First-principles data

HSE06+rVV10 on r2SCAN+rVV10 geometries run on one Fe atom on free-standing monolayer 1T-ZrS2 with two S vacancies, one in each face and as close as they can be (remark: the same calculation in r2SCAN+rVV10 missed its lab check; the empty opening is metastable) finished: binding energy (at its deepest site, against the free atom, positive if bound) = 3.22 eV, energy relative to the free atom (at the transition state for passing through) = -1.67 eV, energy relative to an adatom on the pristine sheet (at its deepest site) = -0.17 eV, energy relative to an adatom on the pristine sheet (at the transition state for passing through) = 1.38 eV
a mean-field microkinetic model on optB88-vdW//rev-vdW-DF2 (worse than guessing on published processes) run on thermal-mode ALD Mo on Mo(110) (precursor: MoBr4, co-reactant: N2H4), doses: 10 Pa for 2 s then 100 Pa for 10 s, with 5 s purges (remark: this model missed its lab check; saturation is unsure, as dense layers rebuild the surface; no growth of Mo, with solid MoN favoured; that may be false, as this functional puts deposition too far uphill; not yet steady) finished: net Mo growth per cycle (100 °C) = 0.00 atoms/nm²
ωB97X-D3(BJ) run on gaseous SCl3⁺, singlet, cation of: sulfur trichloride finished: S-Cl distance (center to ligand) = 1.958 Å, Cl-S-Cl angle = 104 degrees
rev-vdW-DF2//r2SCAN+rVV10 run on CoCp2 adsorbed on amorphous Al2O3 with 7.2 OH per nm², 0.90 intact molecules per nm² (remark: not checked against measurements; one small patch, and a learned potential made the glass; the surface is metastable, as it has a lower form) finished: adsorption energy (negative if bound) = -0.76 eV
r2SCAN+rVV10 run on Ru(0001) surface with a 1/4 ML p(2×2) oxygen adlayer in hcp hollow sites, C atom (in C5O5W; bonded to O and W, and to 3 Ru of the surface; one of 2 alike) of reacted W(CO)6 (split into C5O5W (on Ru) and CO (on Ru)), adsorbate coverage of 0.99 per nm² (remark: other products may be lower) finished: bond length C-O = 1.23 Å, bond length C-W = 2.07 Å, shortest bond length C-Ru (to the surface) = 2.26 Å, longest bond length C-Ru (to the surface) = 2.33 Å, height above the adsorbate-free surface's top heavy atom = 0.6 Å
DFT (PBEsol) run on polar Pca2₁ phase of HfO2 with 12.5 cat.% La and 6.25 cat.% Mo, fully relaxed, single Hf26La4Mo2O64 SQS (remark: not checked against measurements) finished: lattice constant a = 5.316 Å, lattice constant b = 5.102 Å, lattice constant c = 5.120 Å
HSE06 on r2SCAN geometries run on amorphous In-Ga-Zn oxide (In:Ga:Zn = 1:1:2), O atom (bonded to 2 In and 1 Zn; to 2 In and 2 Zn without the defect; 3.03 Å from the defect) at interstitial H (charge -1; as a hydroxyl; nearest metals In at 2.5 Å, In at 2.6 Å, In at 2.8 Å, Zn at 2.8 Å and Ga at 3.0 Å) (remark: such values missed their lab check; a learned potential made the glass; metals trap two of the electrons, and in HSE06 such forms are almost never as stable as charge +1; includes a lasting rearrangement of the glass; the sign means little, as η is near 1) finished: quadrupole coupling C_Q of ¹⁷O = -2.17 MHz
ωB97X-D3(BJ) run on gaseous HfF3⁺, singlet, cation of: hafnium trifluoride finished: Hf-F distance (center to ligand) = 1.847 Å, F-Hf-F angle = 110 degrees
PBE0-D3(BJ)//ωB97X-D3(BJ) run on product complex of the gas-phase reaction Si(CH3)2(N(CH3)2)2 + Si(NH2)4 → Si(CH3)2(NH2)(N(CH3)2) + Si(NH2)3(N(CH3)2), singlet; second reactant: a molecular model of an amino group; surface modeled: silicon nitride (remark: not checked against measurements) finished: enthalpy at 298 K relative to the separated reactants = -32.5 kJ/mol
r2SCAN on r2SCAN+rVV10 geometries run on bare RuAl(110) surface, surface Al atom (bonded to 6 Ru and 4 Al, and to Si of the adsorbate; 0.1 Å below the adsorbate-free surface's top heavy atom) beside reacted SiMeCl3 (split into CH3Si (on Al and Ru) and 3 × Cl (on Al and Ru)), adsorbate coverage of 1.00 per nm² (remark: other products may be lower) finished: Bader charge of Al (ground state) = 1.86 e, Bader charge of Al (with the core hole, counting its charge) = 0.37 e
B2GP-PLYP-D3(BJ)//ωB97X-D3(BJ) run on gas-phase DEA reaction AlI2 + e⁻ → AlI + I⁻ (remark: not checked against measurements) finished: thermochemical threshold energy at 0 K = -1.21 eV
r2SCAN+rVV10 with PBEsol's Born charges and ε∞ run on anatase-phase TiO2 in which 1 N and 1 F replace O atoms in a cell of 16 formula units, lowest arrangement found, stress-free, space group Pmm2, the ideal anatase cell's axes a ≤ b, single domain at 0 K and fixed strain (remark: this method missed its lab check) finished: permittivity between fields of ±1 MV/cm (along b) = 57.1, polarization induced by 1 MV/cm (along b) = 4.97 μC/cm², energy density stored at 1 MV/cm (along b) = 2.48 J/cm³
transition-state theory on HSE06-D3(BJ)//r2SCAN+rVV10 with a ωB97M-V cluster correction run on Ge(001)-(2×1) with all other surface sites capped by H, reaction Cl* + H* → HCl(g) (recombinative desorption) at the two atoms of one dimer (Ge-Cl and Si-H), 2.56 nm² surface cell (remark: r2SCAN+rVV10 missed its lab check on barriers; the products lie above the transition state; the saddle may be that of another motion) finished: log10 of the rate constant of crossing the barrier in s⁻¹ (300 °C) = -5.9, log10 of the rate constant of crossing the barrier in s⁻¹ (400 °C) = -2.8, log10 of the rate constant of crossing the barrier in s⁻¹ (500 °C) = -0.5
transition-state theory on ωB97M-V//PBE0-D3(BJ) run on gas-phase reaction TiEt4 + NH3 → TiEt3(NH2) + C2H6 (remark: not checked against measurements; the barrier from the reactants' complex may be much higher) finished: log10 of the rate per molecule in s⁻¹ under 100 Pa of the co-reactant (200 °C) = -4.7, log10 of the rate per molecule in s⁻¹ under 100 Pa of the co-reactant (300 °C) = -3.6, log10 of the rate per molecule in s⁻¹ under 100 Pa of the co-reactant (400 °C) = -2.8
r2SCAN meta-GGA run on amorphous In2O3 (a-In2O3), H atom (neighbours In at 1.89 Å (which has 5 O), In at 2.04 Å (5 O); nearest O at 2.60 and 2.61 Å) at interstitial H (charge -1; as H on metal; nearest metals In at 1.9 Å, In at 2.0 Å, In at 2.9 Å, In at 3.1 Å and In at 3.1 Å) (remark: such values missed their lab check, which had only other elements; a learned potential made the glass; usually not the lowest form at this charge) finished: quadrupole coupling C_Q of ²H = 0.035 MHz, field-gradient asymmetry η = 0.69
r2SCAN-D4/SMD//B3LYP-D4 with no outer waters run on the aqueous conversion of [Sr(H3SiO4)(H2O)6]⁺ (distorted dodecahedral, singlet, ligand bound by 1 O and 1 OH, protonated at O ×2 and coordinated O) to [Sr(H3SiO4)(H2O)7]⁺ (dodecahedral, singlet, ligand bound by 1 O, protonated at O ×3), balanced by liquid water; ligand, in any protonation state: silicate (remark: not checked against measurements) finished: standard Gibbs energy change at 25 °C = 1.9 kJ/mol
r2SCAN meta-GGA run on polar orthorhombic (Pca21) Hf0.5Zr0.5O2 with Pb on 9.38% of the cation sites and compensating vacancies on 4.69% of the O sites, stress-free, one quasi-random Zr15Hf14Pb3O61 cell, uniform polarization reversal with the polar and spacer layers swapping roles (remark: the same calculation in r2SCAN+rVV10 missed its lab check; real films switch at far lower fields) finished: intrinsic coercive field from the path's steepest slope (forward) = 7.0 MV/cm, intrinsic coercive field from the path's steepest slope (backward) = 2.8 MV/cm
HSE06-D3(BJ)//r2SCAN+rVV10 run on amorphous HfF4, reaction HfCl3* + F* → Hf vacancy + HfFCl3(g) at a top Hf atom (originally bonded to 6 F), 1.39 nm² cell (remark: not checked against measurements; a state may be metastable; one site of one small amorphous model) finished: desorption energy of the etch product = 2.54 eV
rev-vdW-DF2 run on isolated nitrogen adatom on an unsupported 2H-WS2 monolayer finished: most stable charge with Fermi level in mid gap = 0.00 e
PBE0-D3(BJ)/SMD//B3LYP-D4 with 12 explicit outer waters run on conversion of [Sn(H2O)5]²⁺ to dissolved [Sn(HPO4)(H2O)3] in water with uptake of one HPO4²⁻ and loss of 2 H2O, ligand, in any protonation state: phosphate (remark: the same calculation in ωB97M-V/SMD missed its lab check; the method's mean absolute error on like measurements is 2.2 log units) finished: log10 of the binding constant at 25 °C = 6.1
CCSD(T)//PBE0-D3(BJ) run on gas-phase reaction SeMe(iPr) → SeMe + iPr finished: bond dissociation enthalpy at 298 K = 255.6 kJ/mol
DFT (PBEsol) run on cubic IrAl (Pm-3m, #221), Ti replacing Ir (TiIr) finished: local magnetic moment of the Ti defect atom along the cell's = 1.23 μB
HSE06-D3(BJ)//r2SCAN+rVV10 with a CCSD(T) cluster correction run on H-covered Si(110), reaction GeCl4(g) + H* → GeCl3* + HCl(g) (exchange with a surface group; the two bonds swap partners) at a surface Si atom, 1.25 nm² cell (remark: not checked against measurements) finished: activation barrier (from the adsorbed state) = 2.74 eV, transition-state energy (relative to the separated reactants) = 2.34 eV, reverse barrier (from the adsorbed products) = 2.64 eV, overall barrier (largest rise from any state to a later one, desorption included) = 2.74 eV
optB88-vdW//r2SCAN+rVV10 run on pristine Co(0001), reaction [C2H5O]* + HfCl4 → Cl* + [C2H5O]HfCl3 at a full inhibitor layer of ethanol (bound by EtOH → C2H5O* + ½ H2; 5.4 per nm²), less one molecule per cell,, 1.47 nm² supercell (remark: not checked against measurements; other bonds change too; the reference layer relaxed to a lower form) finished: reaction energy (from the separated reactants to the adsorbed products) = -1.75 eV, reaction energy (from the separated reactants to the separated products) = -0.80 eV